First-principles data

When TaRu2Al5 (I4/mmm, tetragonal) (at 6 GPa) is calculated with PBEsol, the bulk modulus is 175 GPa.
When Fe3Rh (Fm-3m, cubic) is calculated with SevenNet-l3i5 (machine-learned potential), the bulk modulus is 190 GPa.
We ran vdW-DF-cx on CaSnBr4 (C2/m, monoclinic) and found that its bulk modulus is 14 GPa.
We ran r²SCAN on CaInBr3 (R3m, rhombohedral) (constrained to the CaInCl3 lattice) and found that its bulk modulus is 38 GPa.
We ran MACE-MPA-0 (machine-learned potential) on Ta3Cu2 (I4/mmm, tetragonal) and found that its bulk modulus is 202 GPa.
We ran PET-OMat-S (machine-learned potential) on TiCoP (F-43m, cubic) and found that its bulk modulus is 183 GPa.
We ran HSE06 on HfMn2Zn3 (P4/mmm, tetragonal) (constrained to the HfTi2Zn3 lattice) and found that its bulk modulus is 94 GPa.
We ran PET-OMat-S (machine-learned potential) on Pd4Ni4Si3Ge (I4mm, tetragonal) and found that its bulk modulus is 176 GPa.